Within PBE, orthorhombic RuPdGe2 (Pmn21) is found to have an E_f of -0.3 eV per atom.
GeSi3C3Sn (P3m1) (+2% biaxial strain in the (0001) plane) was studied in GFN1-xTB (tight binding), where its density of states within about 0.4 eV of the Fermi energy equals 0.124 states/eV per atom, its E(ε) − E(0) equals 12.37 meV/atom and its ⟨σ_∥⟩ (tension positive) equals 6.740 GPa.
cubic KCaWNbO6 (F-43m) (at 5 gigapascals) was studied in PET-OMAD-S (machine-learned potential), where its cell volume per atom equals 12 A^3/atom.
cubic barium zirconium oxide (Pm-3m) (uniaxial strain ε = -1.2% along [111]) was studied in revPBE, where its effective mass of electrons equals 0.51 m0.